Calculations on a (010)-oriented M'-type yttrium tantalate surface (10.8 Å thick) with MACE-MPA-0 (machine-learned potential) yield a surface energy of 0.60 J/m².

With r2SCAN meta-GGA, we obtain for V_Li⁰ (6-fold site) in lithium nitride (Li₃N) [P6/mmm, hexagonal] (nitrogen-rich, 32 atoms/cell) (remark: doubtful: it includes the strain energy of another functional's geometry) a formation energy of 0.85 eV.